DFT results

crystal & symmetry & system & method & calculated largest eigenvalue gap in the neighborhood of the Fermi level [eV] & calculated HOMO-LUMO gap [eV] \\
\hline
ilmenite-type ZnGeO$_{3}$ & R$\bar{3}$ & Mg$_{Zn}$, substitution level 1/8 & revPBE+D3(BJ) & 2.234 & 2.234 \\
half-Heusler TiPtSn & F-43m & V substituting for Ti, 1 in 8 & PBE & 0.404 & 0.000 \\